Relaxed structures from a DFT study of these cases:
- C on O's site with added H near the interface of amorphous HfO2 on amorphous InGaZn4O7
- C on O's site near the interface of amorphous HfO2 on amorphous InGaZn4O7

They can include metastable forms and reference structures, such as a clean host or a free molecule. Learned potentials proposed many of the starting structures, and made any amorphous part.

A periodic cell (CGa11HHf40In11O156Zn44, charge +2, net moment 1 μB), relaxed in r2SCAN:
264
Lattice="11 0 0 0 11 0 0 0 26.5684" pbc="T T T"
O 4.42 8.617 0.051
O 2.968 6.472 0.602
O 10.964 7.133 0.564
In 1.51 2.537 0.834
O 6.794 8.99 0.883
O 9.715 9.513 0.888
Zn 0.13 10.827 1.021
Zn 7.332 7.124 1.098
O 6.171 5.561 1.306
Zn 2.843 8.395 1.288
O 1.868 10.002 1.341
Zn 5.881 1.809 1.426
O 1.323 4.504 1.429
O 5.171 10.989 1.512
In 7.99 10.546 1.57
Zn 4.404 6.004 1.914
O 10.858 1.597 2.002
Zn 3.317 0.053 2.126
Zn 10.162 7.952 2.18
O 7.779 1.474 2.294
O 2.614 1.847 2.476
Zn 5.561 9.192 2.451
O 5.361 3.253 2.586
O 8.891 4.14 2.637
Ga 9.296 2.376 2.742
Zn 6.913 4.342 2.654
O 4.237 7.865 2.737
O 8.412 7.276 2.782
Zn 1.469 5.237 3.153
O 3.43 5.503 3.613
O 7.043 9.982 3.574
Zn 0.962 1.829 3.712
In 3.7 3.231 3.733
O 0.101 6.519 3.68
O 10.239 9.188 3.914
O 3.95 10.588 3.999
In 9.014 5.708 4.082
Zn 5.749 0.242 4.376
O 1.679 3.556 4.352
Ga 3.668 7.212 4.408
Zn 8.191 8.685 4.421
O 9.932 1.884 4.49
O 7.056 4.861 4.574
O 2.18 8.374 4.605
Zn 10.095 10.95 4.725
Ga 0.388 7.98 4.785
O 4.96 2.093 5.077
O 1.233 0.314 5.155
Ga 2.718 10.067 5.201
Zn 6.327 3.372 5.484
O 8.17 7.198 5.674
O 4.965 7.437 5.666
Zn 0.931 4.688 5.753
O 9.956 4.962 5.841
Zn 6.44 6.196 5.909
Zn 9.504 3.057 6.075
O 8.921 10.426 6.168
O 5.999 10.843 6.361
O 2.15 5.947 6.518
O 10.985 7.988 6.568
Ga 1.131 1.351 6.709
O 7.737 2.41 6.742
Zn 4.598 1.23 6.773
Zn 5.326 9.003 6.76
O 0.409 3.008 6.871
O 5.476 4.662 6.918
O 3.348 9.648 6.9
Ga 7.659 0.491 6.96
In 9.418 6.6 7.288
Zn 3.754 5.362 7.383
O 2.787 1.169 7.505
Zn 10.198 9.622 7.465
Zn 1.609 7.354 7.822
O 0.043 0.402 7.869
O 7.907 5.362 8.218
O 6.347 8.261 8.329
In 6.638 3.599 8.41
Zn 0.924 4.184 8.355
O 5.237 2.004 8.466
Ga 2.592 10.406 8.492
O 10.997 5.893 8.606
O 7.632 0.211 8.771
O 9.391 8.412 8.825
O 2.777 4.126 8.87
O 3.46 6.896 8.886
O 1.343 9.04 8.875
Zn 3.341 2.304 9.22
Zn 4.65 8.32 9.413
Zn 5.695 0.538 9.63
Ga 0.23 1.055 9.592
O 4.144 10.2 9.602
O 10.911 2.965 9.697
In 6.863 6.396 9.655
In 7.649 9.304 9.79
O 2.002 0.753 9.932
O 5.497 4.819 10.079
Ga 10.361 5.706 10.34
O 7.345 2.917 10.398
In 3.508 5.455 10.392
In 10.903 8.907 10.444
O 10.046 0.08 10.539
Zn 8.216 1.176 10.56
C 10.534 3.734 10.8
O 6.034 7.893 10.856
O 4.112 1.991 11.042
O 8.563 5.984 10.982
O 6.803 10.878 11.123
O 0.404 6.899 11.325
Zn 5.605 3.226 11.403
H 1.368 4.267 11.442
Zn 8.453 4.056 11.516
O 8.956 8.851 11.503
In 3.311 10.863 11.53
O 2.26 4.399 11.835
O 1.546 9.637 11.883
O 3.729 6.686 12.185
Zn 2.119 7.84 12.181
Zn 2.743 2.456 12.414
Zn 10.454 2.517 12.362
Zn 9.319 10.544 12.384
Zn 8.364 7.322 12.533
O 8.861 1.425 12.58
Ga 5.172 7.865 12.599
O 4.677 9.641 12.596
O 0.996 1.659 13.019
Zn 6.338 10.765 13.004
O 5.083 3.991 13.15
Zn 0.32 5.758 13.167
O 8.167 4.044 13.445
O 6.607 7.002 13.406
O 3.665 0.854 13.469
Zn 3.48 5.087 13.67
O 1.46 7.163 13.85
Zn 1.067 10.776 13.754
O 6.435 1.617 13.881
Zn 6.486 5.061 13.867
O 9.622 6.62 13.887
O 10.244 9.908 13.941
Ga 8.143 2.277 14.166
O 2.854 3.194 14.301
O 10.85 4.163 14.302
O 7.216 9.572 14.277
Zn 10.784 8.123 14.496
Zn 4.068 10.2 14.63
Hf 4.707 2.213 14.733
O 4.551 8.149 14.722
O 2.184 9.659 14.924
Hf 1.065 2.637 15.007
O 9.444 1.513 15.287
Hf 9.212 5.135 15.297
Hf 8.791 10.262 15.432
O 3.072 5.703 15.461
Hf 2.635 7.676 15.518
Hf 6.549 7.816 15.532
O 7.267 5.821 15.559
O 1.059 0.816 15.657
O 4.7 0.653 16.047
O 8.103 3.566 16.06
O 5.016 3.731 16.062
O 8.508 8.279 16.101
O 0.703 7.846 16.247
O 7.509 0.467 16.447
O 10.299 9.901 16.687
O 1.776 3.318 16.764
Hf 1.354 10.249 16.948
O 9.789 5.917 16.995
O 5.415 6.595 16.988
O 5.921 9.113 16.997
Hf 3.343 4.63 17.176
O 2.972 8.826 17.219
Hf 8.726 1.978 17.322
Hf 6.588 4.708 17.362
Hf 10.155 7.91 17.537
Hf 5.858 0.088 17.642
O 10.21 3.451 18.029
O 2.002 0.689 18.139
Hf 4.539 7.949 18.198
O 10.244 0.961 18.289
O 7.295 2.99 18.35
O 2.974 6.285 18.293
Hf 0.918 2.28 18.505
O 4.902 4.334 18.499
O 7.715 5.845 18.673
O 0.433 9.272 18.719
O 7.618 0.463 18.877
O 8.769 8.689 18.897
O 4.811 9.903 18.991
O 2.333 3.84 19.137
O 0.15 6.629 19.121
O 5.144 1.527 19.186
Hf 9.566 5.074 19.153
Hf 9.392 10.598 19.603
O 5.65 7.409 19.833
Hf 4.212 3.272 20.085
Hf 1.799 5.684 20.063
Hf 7.242 2.053 20.34
Hf 7.684 7.694 20.279
O 8.666 3.666 20.422
O 0.657 2.034 20.502
Hf 1.175 8.913 20.501
Hf 4.421 0.033 20.564
O 2.732 7.564 20.632
O 2.458 10.411 20.643
O 10.955 4.663 20.738
O 9.01 1.158 20.836
O 8.98 6.398 20.915
O 5.91 3.473 21.097
O 10.897 10.42 21.073
O 3.395 1.737 21.189
O 3.51 4.951 21.192
O 8.37 9.541 21.261
O 6.232 0.539 21.399
Hf 10.048 2.765 21.581
Hf 4.71 7.411 21.681
Hf 1.625 0.84 21.894
O 4.763 9.476 21.869
O 10.977 7.976 22.032
O 6.747 7.989 22.143
O 1.394 5.914 22.31
Hf 10.197 5.91 22.465
O 5.728 5.911 22.63
O 7.826 2.553 22.661
Hf 6.659 10.037 22.685
O 1.667 3.123 22.872
Hf 9.956 9.901 22.891
O 10.841 1.162 22.975
Hf 6.525 4.099 22.981
O 1.553 9.712 23.009
Hf 2.871 4.579 23.115
O 10.288 3.965 23.219
O 8.268 5.506 23.43
O 3.587 7.392 23.36
Hf 1.545 7.681 23.469
O 8.32 10.912 23.544
O 4.599 3.49 23.61
O 2.443 0.941 23.793
O 8.875 8.288 23.777
Hf 7.137 7.105 24.097
O 5.734 0.626 24.22
Hf 0.483 2.481 24.527
O 10.955 6.732 24.485
O 6.115 8.928 24.471
Hf 7.748 1.523 24.634
O 2.443 5.702 24.779
O 10.77 9.733 24.802
Hf 4.08 1.887 24.854
Zn 9.114 4.178 24.913
O 7.172 3.593 24.968
Hf 1.855 10.428 25.04
O 9.525 2.119 25.136
O 5.629 6.121 25.233
O 2.121 8.4 25.299
Hf 3.934 7.147 25.421
O 2.379 2.963 25.519
O 10.959 4.141 25.738
Hf 9.859 8.123 25.661
O 3.682 0.049 25.794
O 8.201 7.018 25.911
O 0.83 0.926 26.039
Hf 5.58 10.201 26.031
O 7.29 0.41 26.301
Zn 5.911 4.412 26.263
O 5.088 2.633 26.392
Hf 1.091 5.673 26.361

A periodic cell (CGa11HHf40In11O156Zn44, charge +2, net moment 1 μB), relaxed in r2SCAN:
264
Lattice="11 0 0 0 11 0 0 0 26.5684" pbc="T T T"
O 4.396 8.611 0.114
O 10.944 7.105 0.55
O 2.951 6.473 0.66
In 1.427 2.521 0.85
O 6.759 8.969 0.925
O 9.709 9.481 0.872
Zn 0.12 10.792 1.04
Zn 7.346 7.123 1.127
O 6.177 5.569 1.32
O 1.888 9.998 1.271
Zn 5.949 1.781 1.42
Zn 2.862 8.378 1.43
O 1.279 4.482 1.478
O 5.175 10.996 1.491
In 7.994 10.491 1.606
O 10.839 1.558 2.022
Zn 4.425 6.027 1.97
Zn 3.319 0.075 2.088
Zn 10.168 7.92 2.175
O 7.79 1.433 2.32
O 2.607 1.855 2.461
O 5.375 3.253 2.497
Zn 5.525 9.153 2.516
O 8.896 4.126 2.648
Zn 6.92 4.36 2.683
Ga 9.29 2.364 2.776
O 8.425 7.265 2.785
O 4.215 7.818 2.854
Zn 1.48 5.194 3.213
O 3.465 5.422 3.601
O 0.121 6.529 3.631
O 7.044 9.954 3.577
Zn 0.981 1.85 3.717
In 3.734 3.213 3.704
O 10.261 9.2 3.885
O 3.99 10.603 3.95
In 9.056 5.71 4.1
Zn 5.792 0.259 4.352
O 1.727 3.535 4.425
O 9.965 1.897 4.511
O 2.192 8.387 4.538
Zn 8.22 8.7 4.459
O 7.1 4.88 4.587
Ga 3.611 7.062 4.589
Ga 0.408 7.985 4.741
Zn 10.148 10.958 4.713
O 5.046 2.087 4.995
O 1.274 0.316 5.098
Ga 2.755 10.059 5.135
Zn 6.396 3.369 5.468
O 8.278 7.197 5.665
O 5.063 7.399 5.673
O 10.068 4.98 5.839
Zn 1.059 4.711 5.883
Zn 6.543 6.162 6.044
Zn 9.586 3.09 6.102
O 8.918 10.398 6.101
O 2.399 6.125 6.208
O 6.032 10.867 6.35
O 0.106 7.965 6.547
Ga 1.191 1.381 6.644
Zn 4.693 1.318 6.736
O 7.795 2.432 6.722
Zn 5.406 9.002 6.694
O 3.343 9.522 6.836
Ga 7.711 0.512 6.925
O 0.486 3.036 6.924
O 5.424 4.548 6.856
In 9.504 6.598 7.306
O 2.871 1.157 7.382
Zn 3.75 5.312 7.364
Zn 10.251 9.61 7.365
Zn 2.002 7.69 7.501
O 0.077 0.389 7.734
O 7.727 5.495 7.993
O 6.416 8.337 8.302
In 6.647 3.646 8.39
Ga 2.708 10.482 8.416
O 5.268 2.04 8.457
O 7.714 0.278 8.739
Zn 0.731 3.95 8.682
O 10.767 5.631 8.707
O 3.548 6.938 8.744
O 9.441 8.423 8.735
O 2.707 4.171 8.812
O 1.467 9.143 8.754
Zn 3.366 2.37 9.202
Zn 4.702 8.373 9.356
Ga 0.298 0.99 9.475
O 4.235 10.242 9.54
Zn 5.737 0.592 9.635
In 6.835 6.455 9.587
In 7.728 9.351 9.748
O 2.1 0.772 9.826
O 10.867 2.696 9.909
O 5.462 4.87 10.016
In 3.476 5.552 10.306
In 10.993 9.008 10.27
Zn 8.259 1.284 10.442
O 7.415 3.068 10.392
O 10.137 10.947 10.411
Ga 10.37 5.946 10.459
O 6.017 7.927 10.817
O 8.492 6.096 10.913
O 4.188 1.999 11.003
O 0.605 7.194 11.001
O 6.88 10.934 11.083
Zn 5.629 3.312 11.362
O 8.941 8.845 11.461
In 3.37 10.887 11.476
Zn 8.517 4.188 11.554
O 2.489 4.373 11.814
H 1.519 4.498 11.756
C 10.571 4.486 11.794
Zn 10.647 2.527 11.906
O 1.616 9.758 11.91
O 3.704 6.758 12.124
Zn 2.065 7.899 12.166
O 9.018 1.495 12.344
Zn 9.386 10.559 12.252
Zn 2.812 2.442 12.401
Zn 8.312 7.378 12.534
Ga 5.167 7.876 12.536
O 4.71 9.661 12.576
Zn 6.364 10.751 12.94
O 1.024 1.753 12.98
O 5.143 3.997 13.142
Zn 0.252 5.612 13.322
O 3.725 0.879 13.443
O 6.566 7.01 13.402
O 8.195 4.084 13.504
Zn 3.505 5.095 13.598
Zn 1.065 10.82 13.678
O 6.516 1.599 13.801
O 1.382 7.111 13.792
Ga 8.244 2.26 13.899
Zn 6.508 5.069 13.919
O 9.584 6.63 13.892
O 10.211 9.957 13.878
O 2.925 3.2 14.313
O 7.162 9.568 14.28
Zn 10.752 8.164 14.409
Zn 4.061 10.21 14.596
Hf 4.789 2.215 14.691
O 4.508 8.169 14.734
O 10.881 4.256 14.776
O 2.159 9.678 14.892
Hf 1.121 2.671 14.983
O 9.317 1.514 15.2
O 3.083 5.714 15.415
Hf 8.739 10.305 15.371
Hf 9.221 5.241 15.453
Hf 2.578 7.679 15.461
Hf 6.49 7.83 15.526
O 1.001 0.845 15.614
O 7.227 5.866 15.601
O 4.736 0.658 16.014
O 5.07 3.735 16.041
O 8.481 8.302 16.091
O 8.154 3.716 16.221
O 0.641 7.851 16.19
O 7.513 0.44 16.522
O 10.266 9.957 16.595
O 1.845 3.274 16.794
Hf 1.319 10.277 16.889
O 5.356 6.547 17.019
O 5.872 9.081 17.012
Hf 3.368 4.615 17.119
Hf 8.713 2.021 17.243
O 9.771 6.007 17.199
O 2.894 8.774 17.206
Hf 6.561 4.694 17.395
Hf 10.098 8.023 17.493
Hf 5.828 0.051 17.658
O 1.952 0.688 18.107
O 10.222 3.487 18.073
Hf 4.46 7.905 18.204
O 10.156 0.997 18.29
O 7.232 2.861 18.338
O 2.949 6.218 18.295
Hf 0.897 2.289 18.518
O 4.864 4.249 18.505
O 0.307 9.401 18.656
O 7.644 5.786 18.772
O 8.728 8.649 18.919
O 7.51 0.298 18.974
O 4.734 9.86 18.975
O 5.081 1.47 19.21
O 2.301 3.784 19.213
Hf 9.526 5.062 19.218
O 0.295 6.865 19.344
Hf 9.358 10.582 19.583
O 5.626 7.394 19.832
Hf 4.164 3.202 20.092
Hf 1.837 5.66 20.078
Hf 7.193 1.962 20.301
Hf 7.649 7.645 20.289
O 8.623 3.608 20.405
Hf 1.062 8.74 20.369
O 0.625 1.972 20.525
O 2.763 7.554 20.604
O 2.392 10.279 20.583
Hf 4.348 10.946 20.563
O 10.94 4.652 20.731
O 8.967 1.101 20.856
O 8.963 6.365 20.971
O 5.885 3.383 21.109
O 10.877 10.323 21.068
O 3.325 1.642 21.204
O 3.575 4.99 21.177
O 8.343 9.493 21.288
O 6.166 0.492 21.423
Hf 10.01 2.709 21.578
Hf 4.684 7.358 21.664
Hf 1.573 0.679 21.851
O 4.712 9.418 21.899
O 10.962 7.967 22.064
O 6.709 7.95 22.152
O 1.403 5.925 22.309
Hf 10.238 5.879 22.483
O 5.753 5.856 22.637
O 7.863 2.517 22.713
Hf 6.615 9.999 22.687
Hf 9.904 9.817 22.86
O 10.839 1.155 22.961
O 1.779 3.252 22.997
Hf 6.521 4.034 22.952
Hf 2.981 4.7 23.14
O 1.613 9.718 23.05
O 10.33 3.925 23.197
O 3.564 7.243 23.36
O 8.268 5.4 23.519
Hf 1.541 7.701 23.468
O 4.63 3.465 23.624
O 8.296 10.838 23.573
O 2.359 0.969 23.805
O 8.859 8.196 23.755
Hf 7.106 7.058 24.095
O 5.739 0.597 24.229
Hf 0.572 2.46 24.487
O 10.969 6.694 24.481
O 6.085 8.878 24.493
Hf 7.748 1.445 24.649
Hf 4.035 1.846 24.788
O 10.762 9.657 24.765
Zn 9.141 4.096 24.868
O 2.47 5.645 24.873
O 7.135 3.514 25.015
O 9.523 2.143 25.113
Hf 1.836 10.406 25.076
O 5.596 6.096 25.245
O 2.141 8.378 25.292
Hf 3.904 7.142 25.479
O 2.459 2.867 25.633
O 0.019 4.078 25.737
Hf 9.844 8.072 25.651
O 3.687 0.029 25.757
O 8.164 7.007 25.916
O 0.778 0.897 26.031
Hf 5.575 10.164 26.058
O 7.307 0.362 26.323
O 5.22 2.622 26.334
Zn 5.926 4.449 26.288
Hf 1.097 5.642 26.409

A periodic cell (CGa11HHf40In11O156Zn44, charge +3), relaxed in r2SCAN:
264
Lattice="11 0 0 0 11 0 0 0 26.5684" pbc="T T T"
O 4.375 8.603 0.164
O 10.955 7.099 0.539
O 2.95 6.447 0.663
O 9.71 9.478 0.848
In 1.476 2.471 0.856
O 6.778 8.946 0.898
Zn 0.162 10.749 1.048
Zn 7.329 7.079 1.079
O 6.171 5.523 1.305
Zn 5.905 1.749 1.402
Zn 2.833 8.334 1.446
O 1.287 4.433 1.486
O 1.841 9.927 1.55
In 7.991 10.484 1.58
O 5.158 10.942 1.55
O 10.86 1.522 2.033
Zn 4.422 5.977 1.959
Zn 10.182 7.924 2.144
Zn 3.32 0.009 2.184
O 7.783 1.384 2.37
O 2.627 1.815 2.481
Zn 5.539 9.096 2.48
O 5.395 3.194 2.555
O 8.915 4.054 2.591
Zn 6.94 4.287 2.614
O 8.443 7.22 2.733
Ga 9.304 2.293 2.777
O 4.234 7.769 2.867
Zn 1.484 5.13 3.221
O 3.451 5.381 3.612
O 0.131 6.477 3.635
O 7.043 9.901 3.581
Zn 0.99 1.776 3.701
In 3.744 3.169 3.719
O 10.237 9.147 3.888
In 9.076 5.637 3.995
O 3.994 10.573 4.057
Zn 5.812 0.216 4.344
Zn 8.22 8.609 4.365
O 9.96 1.821 4.536
O 1.736 3.448 4.473
O 7.129 4.804 4.543
Ga 3.593 7.042 4.553
O 2.18 8.35 4.561
Ga 0.398 7.945 4.727
Zn 10.13 10.88 4.779
O 5.06 2.033 5.02
O 1.251 0.272 5.121
Ga 2.72 10.018 5.178
Zn 6.423 3.301 5.413
O 8.229 7.12 5.59
O 5.002 7.359 5.707
O 10.063 4.888 5.754
Zn 1.066 4.668 5.882
Zn 6.489 6.119 5.876
Zn 9.58 3.02 6.091
O 2.367 6.088 6.229
O 8.987 10.272 6.226
O 6.038 10.813 6.395
O 0.093 7.915 6.546
Ga 1.184 1.414 6.602
Zn 4.68 1.268 6.731
O 7.797 2.353 6.731
Zn 5.396 8.965 6.673
O 5.449 4.555 6.831
Ga 7.753 0.422 6.925
O 3.229 9.457 6.911
O 0.485 3.055 7.01
In 9.484 6.472 7.129
Zn 3.768 5.325 7.303
O 2.848 1.144 7.379
Zn 1.964 7.689 7.504
Zn 10.379 9.52 7.515
O 0.005 0.471 7.696
O 7.818 5.401 8.051
In 6.662 3.615 8.339
O 6.404 8.329 8.306
Ga 2.608 10.492 8.433
O 5.234 2.039 8.461
O 10.804 5.734 8.634
Zn 0.723 4.062 8.723
O 3.502 7.018 8.749
O 7.751 0.206 8.753
O 2.716 4.216 8.847
O 9.372 8.137 8.841
O 1.23 9.24 8.777
Zn 3.331 2.382 9.165
Ga 0.241 1.182 9.354
Zn 4.71 8.402 9.369
Zn 5.77 0.524 9.478
In 6.884 6.466 9.528
O 4.17 10.262 9.537
O 2.023 0.818 9.817
In 7.695 9.325 9.791
O 10.83 2.847 10.028
O 5.517 4.898 9.99
Ga 10.127 6.765 9.979
In 3.564 5.594 10.256
O 7.396 3.051 10.358
O 10.18 0.222 10.531
Zn 8.219 1.267 10.477
In 0.157 9.372 10.644
H 0.585 4.891 10.755
O 6.082 7.928 10.819
O 8.626 6.096 10.916
O 4.057 2.163 11.034
O 0.514 7.329 11.045
O 6.781 10.979 11.047
Zn 5.614 3.342 11.348
O 9.029 8.9 11.413
Zn 8.401 4.255 11.472
In 3.435 10.969 11.467
Zn 10.648 2.007 11.8
O 2.244 4.636 11.804
C 1.004 4.909 11.769
O 1.749 9.803 11.991
O 3.767 6.765 12.094
Zn 2.134 7.894 12.195
O 8.897 1.542 12.406
Zn 2.802 2.459 12.469
Zn 8.966 10.519 12.513
Zn 8.405 7.453 12.589
Ga 5.223 7.925 12.56
O 4.728 9.696 12.579
Zn 6.215 0.016 12.924
O 1.037 1.797 13.014
O 5.151 4.122 13.103
O 3.779 0.901 13.443
O 8.29 4.154 13.388
Zn 0.205 5.655 13.385
O 6.649 7.126 13.451
Zn 3.594 5.172 13.694
Zn 6.596 5.126 13.838
O 1.436 7.197 13.81
O 7.556 9.982 13.843
O 10.312 9.963 13.841
Zn 1.069 10.858 13.806
O 6.494 1.799 13.854
Ga 8.266 2.365 14
O 9.609 6.679 13.953
O 2.891 3.274 14.261
Zn 10.803 8.209 14.502
Zn 4.055 10.218 14.632
O 4.537 8.187 14.717
Hf 4.762 2.266 14.751
O 10.813 4.292 14.804
Hf 1.075 2.738 15.009
O 2.169 9.701 14.987
O 9.398 1.549 15.22
Hf 8.803 10.276 15.406
Hf 9.213 5.315 15.526
O 3.109 5.752 15.455
Hf 2.544 7.693 15.534
O 1.057 0.907 15.644
O 7.181 5.806 15.613
Hf 6.388 7.725 15.658
O 4.744 0.686 16.023
O 8.331 8.366 15.979
O 8.155 3.679 16.123
O 4.999 3.77 16.058
O 0.648 7.545 16.216
O 7.544 0.41 16.503
O 10.438 9.78 16.508
O 1.804 3.353 16.781
O 5.819 9.113 17.019
Hf 1.394 10.395 16.993
O 5.329 6.586 17.058
Hf 8.736 2.019 17.232
Hf 3.327 4.666 17.185
O 9.693 6.033 17.301
O 2.855 8.841 17.27
Hf 6.534 4.629 17.399
Hf 10.287 7.986 17.645
Hf 5.851 0.077 17.686
O 10.159 3.48 18.073
O 2.025 0.837 18.154
O 10.206 0.952 18.2
O 7.229 2.858 18.303
O 2.947 6.294 18.312
Hf 4.425 7.952 18.281
Hf 0.872 2.374 18.549
O 4.838 4.261 18.512
O 7.541 5.721 18.747
O 0.364 9.502 18.707
O 8.751 8.682 18.865
O 7.522 0.319 18.963
O 4.734 9.909 18.995
O 5.108 1.502 19.229
O 2.276 3.871 19.19
Hf 9.394 5.042 19.253
O 0.357 7.02 19.321
Hf 9.382 10.604 19.585
O 5.638 7.465 19.857
Hf 4.155 3.248 20.126
Hf 1.81 5.714 20.122
Hf 7.166 1.968 20.328
Hf 7.649 7.775 20.32
O 8.572 3.622 20.425
O 0.588 2.039 20.526
Hf 1.099 8.818 20.452
Hf 4.345 0.001 20.585
O 2.793 7.604 20.608
O 2.393 10.37 20.569
O 10.898 4.733 20.702
O 8.972 1.137 20.815
O 8.948 6.435 20.892
O 5.873 3.418 21.111
O 10.871 10.38 21.089
O 3.316 1.704 21.198
O 3.538 4.999 21.19
O 8.366 9.529 21.257
O 6.162 0.521 21.444
Hf 9.965 2.733 21.623
Hf 4.685 7.41 21.706
Hf 1.56 0.756 21.856
O 4.678 9.475 21.926
O 10.933 7.992 22.072
O 6.697 8.027 22.185
O 1.389 5.953 22.296
Hf 10.178 5.926 22.476
O 5.736 5.895 22.641
O 7.845 2.526 22.675
Hf 6.537 10.069 22.787
Hf 9.866 9.87 22.87
O 10.81 1.178 22.955
O 1.71 3.252 22.962
Hf 6.531 4.075 22.971
O 1.637 9.705 22.982
O 10.282 3.97 23.208
Hf 2.934 4.679 23.153
O 8.254 5.499 23.402
O 3.546 7.272 23.371
Hf 1.514 7.702 23.49
O 4.608 3.486 23.63
O 8.264 10.892 23.572
O 2.353 0.99 23.78
O 8.815 8.271 23.785
Hf 7.088 7.073 24.101
O 5.709 0.568 24.23
Hf 0.524 2.476 24.512
O 10.927 6.708 24.463
O 6.012 8.872 24.533
Hf 7.744 1.517 24.68
O 10.783 9.655 24.729
Hf 4.046 1.885 24.855
Zn 9.126 4.159 24.915
O 2.425 5.684 24.858
O 7.182 3.592 24.964
Hf 1.836 10.426 24.992
O 9.531 2.093 25.118
O 5.581 6.104 25.254
O 2.142 8.414 25.296
Hf 3.899 7.156 25.484
O 2.387 2.912 25.594
Hf 9.836 8.082 25.641
O 10.965 4.101 25.745
O 3.646 0.026 25.778
O 8.187 6.96 25.895
O 0.81 0.865 26.051
Hf 5.532 10.171 26.088
O 7.249 0.407 26.346
Zn 5.891 4.39 26.254
O 5.12 2.582 26.361
Hf 1.089 5.612 26.426
